Computed values

| crystal | case | theory | remark | result |
|---|---|---|---|---|
| reaction MoCp2* → Mo(cyclo[CCHCHCHCH])(Cp)* + H* on Mo(111) | - | harmonic transition-state theory on RPBE//rev-vdW-DF2 | - | log10(k$_{f}$/s⁻¹) at 200 °C 7.1; log10(k$_{f}$/s⁻¹) at 300 °C 8.2; log10(k$_{f}$/s⁻¹) at 400 °C 9.1; lg(k$_{rev}$/s⁻¹) at 300 °C, site-normalised, unit coverages 5.5 |
| reaction Ru(chd)(CO)3* + O* → Ru(chd)(CO)2* + CO2* on Ru(0001) precovered with 5.0 O per nm² | 1.59 nm² cell, chd: 1,3-cyclohexadiene | harmonic transition-state theory on rev-vdW-DF2 | this method missed its lab check on clean surfaces' barriers; the barrier may be too low, as DFT didn't follow the whole path; DFT didn't follow the whole path; may be too fast, as any rise to the separated fragments isn't counted | log10 of the forward rate coefficient in s⁻¹ per surface site at 200 °C, for unit coverages of the reactants -4.3; log10 of the forward rate coefficient in s⁻¹ per surface site at 300 °C, for unit coverages of the reactants -1.2; log10 of the forward rate coefficient in s⁻¹ per surface site at 400 °C, for unit coverages of the reactants 1.0 |